Crystal & Space group & Case & Method & Heat of formation [eV atom⁻¹] \\
\hline
Ag5Bi3Sr & #11 & no spin & DFT-r2SCAN & -0.21 \\